Simulation summary

crystal	symmetry	case	method	remark	result
In-Ga-Zn oxide (amorphous, 4:1:1 metal atomic ratio)	-	O atom (bonded to 3 In; 2.85 Å from the defect) at an O vacancy holding one H (charge -1; as H on metal; the missing O was bonded to 4 In; nearest metals In at 1.6 Å, In at 2.0 Å, In at 2.3 Å, In at 2.7 Å and In at 3.8 Å)	DFT (r2SCAN)	such values missed their lab check; a learned potential made the glass; it may ionize in a larger cell; metals trap two of the electrons, and in HSE06 such forms are almost never as stable as charge +1	C_Q(¹⁷O) 4.57 MHz; ηQ 0.57
Mo(CO)₆ on the bare titanium (0001) surface	-	coverage 0.84 per nm², intact	r2SCAN+rVV10	may include a change of the slab's magnetic state; the slab's magnetism is unchecked; the slab's magnetism is probably much exaggerated; at best metastable, as a reacted form is lower in r2SCAN+rVV10	surface deformation energy 1.34 eV; E_def(adsorbate) 14.29 eV; interaction energy between the distorted adsorbate and distorted surface -27.03 eV; dispersion component of the adsorption energy from the nonlocal correlation functional -0.98 eV
surface reaction CH₃CH(CH₃)NH_ads → CH₃CH(CH₃)N_ads + H_ads on NiSi(010) terminated by both Ni and Si atoms (axis convention b < a < c)	-	-	optB88-vdW//rev-vdW-DF2	the same calculation in rev-vdW-DF2 missed its lab check	barrier height from the adsorbed reactant to the transition state 1.07 eV
(-111)-oriented monoclinic ZrO₂ after surface hydroxylation (4.5 × 10¹⁴ OH/cm² in bridging sites)	-	F atom (bonded to C, and to Zr of the surface) of intact adsorbed hexafluorobutadiene, coverage 0.75 per nm²	HSE06 ΔSCF on r2SCAN+rVV10 geometries	its lab check passed, but had no case like this	F 1s binding energy (referenced to the vacuum level of the adsorbate-free surface, calibrated to one measured line) 691.43 eV
the reaction Ru(EtCp)(dmpd)* → Ru(dmpd)* + (EtCp)* on Ru(10-15) precovered with 5.9 NH per nm²	-	1.69 nm² cell, dmpd: 2,4-dimethylpentadienyl	harmonic transition-state theory on r2SCAN+rVV10//rev-vdW-DF2	the same calculation in rev-vdW-DF2 missed its lab check on clean surfaces' barriers; the layer rearranges into a higher form than its reference, and a lower one may exist; the barrier may be far too high, as the path may not begin at the reactant's lowest pose; the saddle has no imaginary mode on a rigid slab; the search may have missed a lower arrangement of the layer; may be too fast, as any rise to the separated fragments isn't counted	log10(kf/s⁻¹) at 200 °C 8.7; log10(kf/s⁻¹) at 300 °C 9.5; log10(kf/s⁻¹) at 400 °C 10.0
single Sr atom on S-deficient freestanding monolayer 1T-ZrS₂, with a closest pair of S atoms removed from the top and bottom surfaces	-	where it lands, in a periodic sheet of 46 atoms	HSE06+rVV10 on r2SCAN+rVV10 geometries	the spin state depends on the k-mesh	HOMO energy referenced to vacuum at the atom-bearing face -4.18 eV; LUMO energy relative to the vacuum level on the atom's side -3.79 eV
monoclinic Ga₂O₃	-	C_O-C_O pair, charge +1, at a 3-fold site of O, Ci symmetry, local vibrational mode: the only one, mainly a stretch of C-C	DFT (r2SCAN)	its lab check passed, but had no case like this	harmonic frequency ω 1641 cm^-1; harmonic frequency with both ¹²C atoms of the defect replaced by ¹³C 1577 cm^-1
rearranged form of fluorinated wurtzite ZnO(10-10), with F	-	recoil ejection of O from the surface, kick along the outward normal to the O atom, which has 3 O-Zn bonds to the surface and lies 1.73 Å below the highest atom, 1.34 nm² cell at 0 K	r2SCAN molecular dynamics	not checked against measurements	Eth for recoil ejection 7.09 eV; ratio of the recoil energy threshold to the removal energy with atoms held fixed 1.06
Ni₃Al	Pm-3m	N hopping between interstitial positions, at the highest saddle for diffusion in three dimensions, N next to 3 Ni and 1 Al	DFT (r2SCAN)	run without spin, though r2SCAN would give the crystal moments	shortest N-Ni interatomic distance 1.72 Å; shortest N-Al interatomic distance 1.84 Å; distance from N to the nearest ideal Ni lattice site 1.41 Å; nitrogen hopping distance 2.49 Å
the aqueous cleavage of the Si-H bond of Si(CH3)3-H (a cluster model of hydrogen-rich SiC or SiCO) by HF2⁻	-	3 further explicit waters, etchant at 1 mol/L, direct path with no adduct	ωB97M-V/SMD//B3LYP-D4	this method missed its lab check; the change with temperature is unreliable	Gibbs free energy barrier at 80 °C (largest rise from the reactants or any preceding minimum) 104.4 kJ mol⁻¹; base-10 logarithm of the per-bond Eyring rate in s⁻¹ at 80 °C and an etchant concentration of 1 mol L⁻¹ -2.6
formation of [Co(C₃H₄N₂)₂(OH)(H₂O)₂]⁺(aq) from [Co(C₃H₄N₂)₂(H₂O)₄]²⁺(aq) with release of H⁺ and H₂O into solution	-	ligand, in any protonation state: imidazole	r2SCAN-D4/SMD//B3LYP-D4 with 12 explicit outer waters	the same calculation in ωB97M-V/SMD missed its lab check; the method's mean absolute error on like measurements is 2.6 log units	acidity constant pK_a at 25 °C 5.8
4H-SiC with SiO₂ films on its polar faces	-	C atom (bonded to 3 Si at 1.77 to 1.78 Å; 2.1 Å from the defect's centre; 5.7 Å into the 4H-SiC from the interface at the C face (000-1) of 4H-SiC) (the higher in binding energy of 2 such) at a Si vacancy (charge -3; spin moment 1 μB; 6.4 Å into the 4H-SiC from the interface at the C face (000-1) of 4H-SiC) in a stack	PBEsol ΔSCF on HSE06 geometries	atoms' shifts narrowly missed their lab check; one small model of the interface	initial-state C 1s binding energy shift relative to the same atom in the defect-free structure -2.43 eV; C 1s chemical shift due to final-state effects, relative to the same atom in the defect-free system -0.40 eV
As dangling bond (back-bonded to two Ga and one In) near the Al₂O₃/In₀.₅Ga₀.₅As(110) interface	-	1.1 Å into the In0.5Ga0.5As from interface 2, the lower (110) face of In0.5Ga0.5As against Al2O3, total charge -1, reaction: As-H + H in a bond of the channel → bare As + H2	hybrid DFT (HSE06)	one path at one site in one model; the bonds that change differ from those named; the reactants have a lower arrangement; not checked against measurements	energy of the initial state relative to the neutral dangling bond alone, H2 in the gas and an electron at the conduction edge of In0.5Ga0.5As 1.49 eV
substitutional Sc at a site 4.6 Å below the Nb(110) surface	-	-	r2SCAN+rVV10 on rescaled rev-vdW-DF2 geometries	the same calculation in rev-vdW-DF2 missed its lab check on pure metals	reaction energy ΔE for host + Sc(s) → Sc-substituted host + Nb(s) 0.67 eV
B diffusion along the Σ17 (530)[001] symmetric tilt grain boundary in bcc W	-	-	DFT-PBEsol	the same calculation in r2SCAN missed its lab check	energy difference between substitutional B and the most stable state of B there 1.77 eV; excess energy of B on an interstitial site over the most favorable B configuration there 0.00 eV
NH2 adsorbed on Mo(321) precovered with 14.4 NH per nm²	-	1.11 nm² cell	rev-vdW-DF2	the search may have missed a lower arrangement of the layer	minimum adsorbate–surface N–Mo distance 2.12 Å; r(N–H) within the adsorbate 1.02 Å
gaseous SiCl3(OH)	-	name: trichloro(hydroxy)silane	binary-encounter-Bethe (BEB) theory on G0W0 levels//ωB97X-D3(BJ)	not checked against measurements	total electron-impact ionization cross section at 15 eV 1.31 Å²; total electron-impact ionization cross section at 20 eV 4.60 Å²; total electron-impact ionization cross section at 30 eV 9.29 Å²; total electron-impact ionization cross section at 50 eV 13.2 Å²; total electron-impact ionization cross section at 70 eV 14.1 Å²; total electron-impact ionization cross section at 100 eV 13.7 Å²
GaN	-	Nᵢ-Nᵢ pair, charge +1, C1 symmetry, local vibrational mode: the 6th highest of 7, in a phonon gap	DFT (r2SCAN)	-	modal KE fraction on the other defect N 0.24; fraction of the mode's kinetic energy on one of the two N atoms of the defect 0.17; fraction of the mode's kinetic energy on a Ga atom 1.86 Å from the defect's N atom 0.16; fraction of the mode's kinetic energy on a Ga atom 1.88 Å from the defect's N atom 0.11; fractional contribution to the mode kinetic energy from a Ga atom in the neighbourhood of the defect 0.03; vibration angle from the c-axis for the other defect N atom 83 °
TaF₅* + Si* → TaF₄* + SiF* on Si-terminated TaSi₂(10-12) with a Si precoverage of 11.8 per nm²	-	1.53 nm² cell	optB88-vdW//rev-vdW-DF2	the same calculation in rev-vdW-DF2 missed its lab check on clean surfaces' barriers; the surface itself rearranges; the barrier may be too low, as DFT didn't follow the whole path; DFT didn't follow the whole path	transition-state energy relative to the separately adsorbed reactants 1.08 eV
α-cristobalite SiO2(101) with 4.9 single silanols per nm²	-	Cl atom (in Cl3V; bonded to V; accepting an H bond from O; one of 2 alike) of the adsorbed product of the step O-H* + VCl4 → O-VCl3* + HCl, coverage 0.61 per nm²	r2SCAN ΔSCF on r2SCAN+rVV10 geometries	its lab check passed, but had no case like this; the product may have lower forms	Cl 2p3/2 binding energy (referenced to the vacuum level of the adsorbate-free surface, calibrated to one measured line) 204.60 eV
cyclo[CCCCHCHCH]_ads → cyclo[CCCCCHCH]_ads + H_ads at the Si/Ti-terminated Ti₅Si₃(0001) surface	-	-	RPBE//rev-vdW-DF2	the program warned about an electronic state	barrier height from the adsorbed reactant to the transition state 2.42 eV
freestanding (111)-oriented film of R3-phase HfO₂ (5 cation layers thick)	-	indexed on a 5.1 × 5.1 × 5.1 Å cell, with 1 HF taken up on each face per 44 Å² cell, faces named by its polarization as cut	LDA on r2SCAN+rVV10 geometries	not checked against measurements; the film left that phase as it relaxed, and what it became depends on the search; rough, as the bare film leaves this phase	total-energy change on adsorption per HF added to the pristine slab (negative if stabilizing) -2.503 eV
zircon (ZrSiO₄)	-	Al_Si, charge +1, spin 1, about C2 symmetry, nucleus: Al with 4 O at 1.68 to 1.79 Å, part of the defect, 1.79 Å from the atom with the most spin	DD-PBE0 on HSE06 geometries	a lower, rearranged state exists; the isotropic part lacks core polarization	²⁷Al Fermi contact coupling A_iso -22.5 MHz; b(²⁷Al) = (A∥ − A_iso)/2 0.82 MHz
In-Ga-Zn oxide (amorphous, 1:3:6 metal atomic ratio)	-	O atom (bonded to 1 In, 1 Ga and 1 Zn; 3.30 Å from the defect) at an O vacancy holding one H (charge +1; as H on metal; the missing O was bonded to 4 Zn; nearest metals Zn at 1.8 Å, Zn at 2.1 Å, Zn at 2.7 Å, Zn at 2.8 Å and Ga at 3.5 Å)	HSE06 on r2SCAN geometries	such values missed their lab check; a learned potential made the glass	C_Q(¹⁷O) 5.29 MHz